Within r2SCAN+rVV10//rev-vdW-DF2, RhCl(CO) on the (211) surface of rhodium precovered with 5.6 CO species per nm² (1.07 nm² cell) (remark: the same calculation in rev-vdW-DF2 missed its lab check on clean surfaces; an adsorbed state may be short-lived; the slab's lower magnetic state isn't used) is found to have a formation energy (against Rh(s), CH4(g), H2O(g), HCl(g) and H2(g)) of 0.07 eV and a change in adsorption energy from the clean surface (positive if weaker) of 0.60 eV. Within r2SCAN meta-GGA, V_O near the SiO2/Al0.25Ga0.75N interface on the polar faces of Al0.25Ga0.75N (1.4 Å into the amorphous SiO2 from interface 2, the N face, (000-1), of Al0.25Ga0.75N against SiO2, at a site bonded to 2 Si, Fermi level at the VBM of Al0.25Ga0.75N, against O2 molecules) (remark: one site in one model; not converged with the cell's size; not checked against measurements) is found to have a formation energy (charge +2) of 2.23 eV. substitutional N on the O site in amorphous Ga-Zn-O (Ga:Zn = 2:1) (at an O site originally bonded to Ga at 1.80 Å, Ga at 1.84 Å, Zn at 2.13 Å, Fermi level at the conduction band minimum, against ½N2 and ½O2) was studied in DD-PBE0 (remark: a learned potential made the glass; not checked against measurements, and a related check on crystals missed; one site in one model), where its formation energy (charge +1) equals 6.34 eV and its formation energy (charge -1) equals 2.42 eV. substitutional F on the O site in amorphous In-Zn-O (In:Zn = 5:1) (at an O site originally bonded to Zn at 2.07 Å, In at 2.16 Å, In at 2.19 Å, In at 2.33 Å, Fermi level at the conduction band minimum, against ½F2 and ½O2) was studied in DD-PBE0 (remark: a learned potential made the glass; not checked against measurements; one site in one model; includes a lasting rearrangement of the glass), where its formation energy (charge +1) equals -1.35 eV. a gallium vacancy near the interface of SiO2 with the two polar faces of GaN (3.9 Å into the GaN from interface 2, the N face, (000-1), of GaN against SiO2, at a site bonded to 4 N, Fermi level at the VBM of GaN, against α-Ga) was studied in HISS (remark: one site in one model; not converged with the cell's size; an unsure charge correction; a hybrid's energy for a metal is a doubtful reference; not checked against measurements), where its formation energy (charge -3) equals 14.23 eV. N on O's site in amorphous Ga-Zn oxide (Ga:Zn = 5:1) (at an O site originally bonded to Ga at 1.84 Å, Ga at 1.86 Å, Ga at 2.01 Å, Fermi level at the conduction band minimum, against ½N2 and ½O2) was studied in HSE06 hybrid DFT (remark: a learned potential made the glass; not checked against measurements, and a related check on crystals missed; one site in one model; may include the glass's own relaxation), where its formation energy (charge -1) equals 3.37 eV. an O vacancy near the interface of HfO2 on GaN(0001) (0.8 Å into the amorphous HfO2 from interface 1, the Ga face, (0001), of GaN against HfO2, at a site bonded to 1 Ga + 2 Hf, Fermi level at the VBM of GaN, against O2 molecules) was studied in r2SCAN meta-GGA (remark: one site in one model; includes a wider rearrangement of the stack; not converged with the cell's size; not checked against measurements), where its formation energy (charge +1) equals 3.66 eV and its formation energy (charge 0) equals 5.14 eV. Within optB88-vdW//rev-vdW-DF2, Co(CH3C(O)CC(CH3)O)(acac) adsorbed on Co/Si-terminated CoSi2(110) (acac: acetylacetonate) (remark: the same calculation in rev-vdW-DF2 missed its lab check) is found to have a formation energy (against Co(s), CH4(g), H2O(g) and H2(g)) of 8.76 eV. Within r2SCAN meta-GGA, substitutional Zn on an Al site near the amorphous Al2O3/amorphous InGaZnO4 interface (0.0 Å into the amorphous InGaZnO4 from interface 1, at a site bonded to 5 O, Fermi level at the VBM of amorphous InGaZnO4, against hcp Zn and fcc Al) (remark: one site in one model; not checked against measurements) is found to have a formation energy (charge +1) of 5.28 eV, a formation energy (charge 0) of 5.80 eV and a formation energy (charge -1) of 6.42 eV. Within r2SCAN meta-GGA, a P vacancy near the interface of Al2O3 on In-terminated InP(001) (1.9 Å into the InP from interface 2, the lower cation-terminated (001) face of InP against Al2O3, at a site bonded to 4 In, Fermi level at the VBM of InP, against black P) (remark: one site in one model; the defect moves or rebonds away from this site; includes a wider rearrangement of the stack; not checked against measurements) is found to have a formation energy (charge +3) of -1.11 eV, a formation energy (charge +2) of -0.29 eV and a formation energy (charge +1) of 0.32 eV. substitutional N on an O site near the amorphous HfO2/amorphous SiO2 interface (0.7 Å into the amorphous HfO2 from interface 1, at a site bonded to 1 Hf + 1 Si, Fermi level at the VBM of amorphous HfO2, against N2 molecules and O2 molecules) was studied in r2SCAN meta-GGA (remark: one site in one model; not converged with the cell's size; not checked against measurements), where its formation energy (charge +2) equals 4.47 eV. H adatom on Mo(321) precovered with 7.2 Br atoms per nm² (1.11 nm² cell) was studied in r2SCAN+rVV10//rev-vdW-DF2 (remark: the same calculation in rev-vdW-DF2 missed its lab check on clean surfaces), where its formation energy (against H2(g)) equals -0.86 eV and its change in adsorption energy from the clean surface (positive if weaker) equals 0.04 eV.